crystal  space group  system  functional  remark  lattice thermal conductivity (LTC) at T = 200 K [W m⁻¹ K⁻¹]  lattice thermal conductivity (LTC) at T = 400 K [W m⁻¹ K⁻¹]  lattice thermal conductivity (LTC) at T = 600 K [W m⁻¹ K⁻¹]
wurtzite zinc(II) oxide  P63mc  substitutional Br on the O site, direction-averaged, q = +1, n_def = 1e20 cm⁻³, carrier-phonon scattering not included  PBEsol (partly with r2SCAN force constants) + T-matrix and Boltzmann transport  the same calculation in r2SCAN missed its lab check on dopants that give free carriers; the defect's scattering is probably a little low  42.7  22.0  14.5
4H-SiC  P63mc  Cd on Si's site, 4H polytype, hexagonal (h) Si site, charge +1, 3 unpaired electrons, no free-carrier scattering, 1e20 defects/cm³, averaged over directions  r2SCAN + T-matrix and Boltzmann transport  this method missed its lab check on dopants that give free carriers; the defect's scattering is probably a little low; leaves out scattering by the defect's spin or reorientation  228  121  86.8
cubic boron arsenide  F-43m  substitutional Ti on the B site, defect charge -1, 2S = 2, off-center Ti (vacancy-interstitial-like geometry), n_def = 1×10²⁰ cm⁻³, phonon-carrier scattering not included  r2SCAN + T-matrix and Boltzmann transport  this method missed its lab check on dopants that give free carriers; leaves out scattering by the defect's spin or reorientation  136  73.9  56.3
ZnInGaO4  R3m  Ag on Zn's site, ordered model, charge +1, no free-carrier scattering, 1e20 defects/cm³, averaged over directions  PBEsol (partly with r2SCAN force constants) + T-matrix and Boltzmann transport  the same calculation in r2SCAN missed its lab check on dopants that give free carriers; the defect's scattering is probably a little low; the real, disordered material conducts heat much less well  28.0  13.0  8.64